Formula & Space group & Case & Functional & Remark & Ionisation energy [eV] \\
\hline
Ge$_2$Nb$_2$Ru$_3$ & R3m & (10$\bar{1}$4) surface plane, outermost layer a half layer of Ru, subsurface NbGe, from the bulk band edges & HSE06 & - & 4.28 \\
Ba$_4$InIrO$_8$ & Cmmm & (041) surface plane, outermost layer BaO, subsurface 2 O, from the bulk band edges & r²SCAN & - & 2.99 \\
Y3CuSnS7 & P63 & (10-10) surface, ending in S over S and Y, from the bulk band edges & r²SCAN & - & 5.73 \\
Gd$_2$OSe$_2$ & Pnma & (101) surface plane, outermost layer Se (out of GdSe$_2$), subsurface GdSe (out of GdSe$_2$) and GdSe, from the bulk band edges & r²SCAN & - & 6.05 \\
orthorhombic iron ditelluride & - & (010) surface plane, outermost layer Te, subsurface Fe, from the bulk band edges & HSE06 & - & 4.78 \\
alpha-hydrogen iodate & - & (001) surface plane, outermost layer O, subsurface O, from the bulk band edges & HSE06 & - & 9.77 \\
silver zinc iodide (Ag$_2$ZnI$_4$) & Pmn2$_1$ & (010) surface plane, outermost layer 2 I, subsurface Zn, from the bulk band edges & HSE06 & - & 6.99 \\
AlCl3 & C2/m & (010) surface, ending in 2 Cl over Al, from the bulk band edges & HSE06 & - & 9.92 \\
C$_{12}$H$_{10}$Eu$_2$O$_{16}$ & P$\bar{1}$ & (1$\bar{1}$0) surface plane, outermost layer H, subsurface a half layer of O and H, from the bulk band edges & r2SCAN+rVV10 & - & 7.03 \\
FO$_7$Ta$_3$ & Cmmm & (131) surface plane, outermost layer a half layer of OF, subsurface 2 O, from the bulk band edges & HSE06 & - & 9.35 \\
Ba2Ti3O8 & C2/m & (110) surface, ending in O over O and BaTi, from the bulk band edges & HSE06 & - & 5.76 \\
F$_7$SnY & P2$_1$/c & (10$\bar{1}$) surface plane, outermost layer YF$_2$, subsurface 3 F, from the bulk band edges & HSE06 & - & 10.80 \\
GdCu2O4 & C2/c & (110) surface, ending in half a plane of Cu over GdO, from the bulk band edges & r²SCAN & - & 5.30 \\
K3HoV2O8 & P-3m1 & (01-12) surface, ending in O over KO, from the bulk band edges & HSE06 & 4f levels left out & 7.53 \\
stannite CdCu$_2$GeTe$_4$ & - & (110) surface plane, outermost layer CdGeTe$_2$, subsurface Te, from the bulk band edges & HSE06 & - & 5.44 \\
FeTaO4 & P2/c & (011) surface, ending in O over Fe, from the bulk band edges & HSE06 & - & 7.54 \\